DFT results

Q: What does r²SCAN+rVV10 give for tetragonal copper gold oxide (Cu2Au2O3) (I4_1/amd)?
A: The E_form is -0.45 eV per atom.

Q: What does r²SCAN give for the (210) surface of ThIrCu (Pnma)?
A: The work function Φ is 3.53 eV.

Q: What does r²SCAN give for triclinic barium tantalum oxide (Ba2TaO5) (P-1)?
A: The density is 6.85 g/cm3, the energy above the lowest-energy combination of other phases is 20 meV per atom and the cohesive energy E_c is 6.32 eV per atom.

Q: What does r²SCAN+U give for SrZnNiO3 (Cmcm)?
A: The net spin moment is 0.00 μB/atom.